Task: estimate the r2SCAN result for Ru4Ga3Sn (space group P4/mmm).
Answer: wavelength of the reflectance dip 700 nm and reflectivity at the dip 25 %

Q: What does r2SCAN give for AuScY$_2$N (space group P4/mmm)?
A: The wavelength of the reflectance dip is 420 nm and the reflectivity at the dip is 32 %.

Task: estimate the r2SCAN result for AgBa$_2$O$_2$F$_2$ (space group I4/mmm).
Answer: wavelength of the reflectance dip 490 nm and reflectivity at the dip 4 %

Q: What does r2SCAN+rVV10 give for HgCs$_2$Cl (space group Cmcm)?
A: The wavelength of the reflectance dip is 500 nm and the reflectivity at the dip is 4 %.

Task: estimate the r2SCAN+rVV10 result for IrTa$_2$Te$_6$ (space group C2/m).
Answer: wavelength of the reflectance dip 640 nm and reflectivity at the dip 32 %

Q: What does r2SCAN give for ZnAuCu$_2$Sc$_4$ (space group R$\bar{3}$m)?
A: The wavelength of the reflectance dip is 480 nm and the reflectivity at the dip is 33 %.

Q: What does r2SCAN give for CoTa$_4$P (space group I422)?
A: The wavelength of the reflectance dip is 490 nm and the reflectivity at the dip is 49 %.

Task: estimate the r2SCAN result for Mo$_2$V$_5$ (space group C2/m).
Answer: wavelength of the reflectance dip 420 nm and reflectivity at the dip 54 %

Q: What does r2SCAN give for Zr$_2$SiP$_3$ (space group P$\bar{4}$m2)?
A: The wavelength of the reflectance dip is 720 nm and the reflectivity at the dip is 44 %.

Task: estimate the r2SCAN result for ScPt2 (space group C2/m).
Answer: wavelength of the reflectance dip 400 nm and reflectivity at the dip 47 %

Task: estimate the r2SCAN+U result for LaNiO3 (space group R-3c).
Answer: wavelength of the reflectance dip 490 nm and reflectivity at the dip 12 %

Q: What does r2SCAN give for CaRu2GeN (space group Cmcm)?
A: The wavelength of the reflectance dip is 470 nm and the reflectivity at the dip is 50 %.

Task: estimate the r2SCAN result for SnPdSe$_2$ (space group Pmn2$_1$).
Answer: wavelength of the reflectance dip 560 nm and reflectivity at the dip 48 %

Task: estimate the r2SCAN result for Hf2Cu2Zn15 (space group R-3m).
Answer: wavelength of the reflectance dip 490 nm and reflectivity at the dip 51 %

Task: estimate the r2SCAN result for Ga$_{12}$NiY$_4$ (space group Im$\bar{3}$m).
Answer: wavelength of the reflectance dip 720 nm and reflectivity at the dip 62 %

Task: estimate the r2SCAN result for Zn$_{10}$Cu$_2$Y (space group Fmmm).
Answer: wavelength of the reflectance dip 520 nm and reflectivity at the dip 60 %

Task: estimate the r2SCAN result for Pd$_8$Hf$_2$P (space group Immm).
Answer: wavelength of the reflectance dip 700 nm and reflectivity at the dip 44 %

Task: estimate the r2SCAN result for Au$_2$RhSc$_3$ (space group P4/mmm).
Answer: wavelength of the reflectance dip 470 nm and reflectivity at the dip 26 %

Task: estimate the r2SCAN+rVV10 result for InZrTe2 (space group P-3m1).
Answer: wavelength of the reflectance dip 510 nm and reflectivity at the dip 26 %

Task: estimate the r2SCAN result for Cu$_3$AsO$_4$ (space group I$\bar{4}$2m).
Answer: wavelength of the reflectance dip 420 nm and reflectivity at the dip 11 %

Task: estimate the r2SCAN result for Y8CuSe7 (space group Fm-3m).
Answer: wavelength of the reflectance dip 390 nm and reflectivity at the dip 15 %

Task: estimate the r2SCAN result for Mg$_4$BaGe$_2$ (space group P4$_2$/mnm).
Answer: wavelength of the reflectance dip 440 nm and reflectivity at the dip 54 %

Q: What does r2SCAN give for ZnNi$_9$Mn$_2$ (space group P4/mmm)?
A: The wavelength of the reflectance dip is 740 nm and the reflectivity at the dip is 57 %.

Q: What does r2SCAN give for Sc$_2$SbSe (space group P$\bar{6}$m2)?
A: The wavelength of the reflectance dip is 480 nm and the reflectivity at the dip is 31 %.

Task: estimate the r2SCAN result for PdMo$_3$N (space group Pm$\bar{3}$m).
Answer: wavelength of the reflectance dip 620 nm and reflectivity at the dip 56 %

Q: What does r2SCAN give for RhTi$_3$C (space group Imma)?
A: The wavelength of the reflectance dip is 510 nm and the reflectivity at the dip is 44 %.

Q: What does r2SCAN give for Ta$_3$MnMg$_4$N$_8$ (space group R$\bar{3}$m)?
A: The wavelength of the reflectance dip is 730 nm and the reflectivity at the dip is 10 %.

Task: estimate the r2SCAN+rVV10 result for BiCs$_2$Te$_3$ (space group Cmcm).
Answer: wavelength of the reflectance dip 530 nm and reflectivity at the dip 24 %

Q: What does r2SCAN give for NiLaSi (space group P6$_3$/mmc)?
A: The wavelength of the reflectance dip is 630 nm and the reflectivity at the dip is 45 %.

Q: What does r2SCAN give for Al$_2$Ni$_2$Y (space group I4/mmm)?
A: The wavelength of the reflectance dip is 450 nm and the reflectivity at the dip is 44 %.

Task: estimate the r2SCAN+rVV10 result for ZnBaSb$_2$ (space group I4/mmm).
Answer: wavelength of the reflectance dip 670 nm and reflectivity at the dip 27 %

Q: What does r2SCAN+rVV10 give for La4GeBi2Se (space group P2/m)?
A: The wavelength of the reflectance dip is 610 nm and the reflectivity at the dip is 31 %.